{"formula": "C14H17N3", "sg": "P-1", "xc": "r2SCAN+rVV10", "hole mass (at 19° from [10−1]) [m_e]": 9.5, "hole mass (at 3° from [101]) [m_e]": 12, "hole mass (at 13° from the normal to the ac plane) [m_e]": 28}
{"formula": "NiV2O6", "sg": "P-1", "xc": "r2SCAN+U", "hole mass (at 17° from c) [m_e]": 3.6, "hole mass (at 17° from a) [m_e]": 5.5, "hole mass (at 7° from the normal to the ac plane) [m_e]": 12}
{"formula": "Cu2CdO4", "sg": "I41/a", "xc": "r2SCAN", "hole mass (in the ab plane) [m_e]": 4.9, "hole mass (along c) [m_e]": 2.3}
{"formula": "Bi2YK3Te6", "sg": "C2/m", "xc": "r2SCAN+rVV10", "hole mass (along a) [m_e]": 0.67, "hole mass (along b) [m_e]": 0.70, "hole mass (normal to the ab plane) [m_e]": 13}
{"formula": "Sr3AsP2", "sg": "P-62m", "xc": "r2SCAN+rVV10", "hole mass (in the ab plane) [m_e]": 0.87, "hole mass (along c) [m_e]": 0.45}
{"formula": "C8H8ClNO2", "sg": "P21", "xc": "r2SCAN+rVV10", "hole mass (at 19° from a) [m_e]": 11, "hole mass (at 19° from the normal to the ab plane) [m_e]": 21, "hole mass (along b) [m_e]": 22}
{"formula": "K2HgF5", "sg": "C2/c", "xc": "r2SCAN", "hole mass (along c) [m_e]": 0.87}
{"formula": "CdGeAsP", "sg": "I212121", "xc": "r2SCAN", "hole mass (along c) [m_e]": 0.19, "hole mass (along a) [m_e]": 0.39, "hole mass (along b) [m_e]": 0.47}
{"formula": "Cs3NdSm2Te6", "sg": "C2/m", "xc": "r2SCAN+rVV10", "hole mass (along b) [m_e]": 0.39, "hole mass (along a) [m_e]": 0.39, "hole mass (normal to the ab plane) [m_e]": 2.5}
{"formula": "C11H9NO4", "sg": "P-1", "xc": "r2SCAN+rVV10", "hole mass (at 6° from the normal to the bc plane) [m_e]": 1.1, "hole mass (at 5° from c) [m_e]": 2.0, "hole mass (at 3° from the normal to the ac plane) [m_e]": 16}
{"formula": "Ga2ZnTe3Se", "sg": "P1", "xc": "r2SCAN+rVV10", "hole mass (along [110]) [m_e]": 0.26, "hole mass (at 13° from [011]) [m_e]": 0.52, "hole mass (at 23° from [1−10]) [m_e]": 2.1}
{"formula": "MnSrLiCl6", "sg": "C2", "xc": "r2SCAN+U+rVV10", "hole mass (at 11° from [10−1]) [m_e]": 1.8, "hole mass (at 15° from [101]) [m_e]": 13, "hole mass (along b) [m_e]": 14}